First-principles data

Task: estimate the HSE06 result for substitutional Al on the Sn site (Al_Sn) in chalcopyrite cadmium tin phosphide in I-42d (remark: further charges may be stable).
Answer: trap level Et − Ev (−1/0) 0.03 eV and trap depth Ec − Et (−1/0) 1.17 eV

Task: estimate the HSE06 result for substitutional Hf on the Zr site paired with substitutional Al on the Zr site (Hf_Zr–Al_Zr) in monoclinic zirconia (remark: shallow levels aren't counted).
Answer: min. stable charge state -1 e

Task: estimate the HSE06 result for Ag2ThI8 in C2/m.
Answer: computed 1L band gap 2.47 eV

Task: estimate the r2SCAN+rVV10 result for the (010) surface of Ge5Te6 in C2/m (ending in half a plane of GeTe2 over Ge).
Answer: isotropic part of the surface stress tensor (positive for tension) 0.1 N/m

Q: What does r2SCAN+rVV10 with HSE06 band edges give for substitutional N on the Sb site (N_Sb) in Ca5Ga2Sb6 in Pbam (4g (0.16, 0.82, 0), in the defect's most favourable growth limit)?
A: The formation energy at the VBM for charge state 0 is 2.44 eV and the formation energy at the VBM for charge state -2 is 3.60 eV.

Q: What does r²SCAN give for the (211) Y12Ni6Pb surface in Im-3 (top layer Y, then half a plane of Y and Ni)?
A: The surface energy σ is 1.16 J m-2.

Q: What does r²SCAN give for the (110) surface of IrCuAl2 in Cmme (ending in IrCuAl2 over IrCuAl2)?
A: The vertical relaxation of surface iridium (negative towards the centre of the slab) is -0.15 Å and the vertical relaxation of surface copper (negative towards the centre of the slab) is -0.03 Å.

Task: estimate the r2SCAN+rVV10 with HSE06 band edges result for substitutional S on the Br site (S_Br) in IrTe6Br3 in R-3c (reservoirs: phases into which the host would decompose) (remark: further charges may be stable).
Answer: E_form (EF at midgap) 0.61 eV

Task: estimate the r²SCAN result for Ni interstitial migration in rhombohedral lanthanum aluminate (charge state +2) (remark: At the highest saddle the closed shell isn't the lowest electronic state; If the spin changes on the way, to 2 unpaired electrons, the barrier in r2SCAN could be as low as 2.36 eV; If the spin changes on the way, to 2 unpaired electrons, the barrier in HSE06 could be as low as 2.08 eV).
Answer: E_mig along [1 2 -1] 3.05 eV and upper limit on E_mig for 3D diffusion 3.15 eV

Task: estimate the HSE06 result for interstitial H paired with substitutional F on the O site (H_i–F_O) in wurtzite zinc oxide in P63mc (remark: F_O–H_i(+2) is lower with its parts further apart).
Answer: spin magnetic moment in the +2 charge state 0 μ_B

Task: estimate the r²SCAN result for the (100) surface of Ca3Al2N4 in C2/c (ending in half a plane of Ca over CaN).
Answer: surface energy σ 1.14 J m-2

Q: What does HSE06 give for the (001) C4H16Ga2MnN4S4 surface in C2/c (top layer half a plane of S, then 2 H, from the bulk band edges)?
A: The IP is 6.63 eV.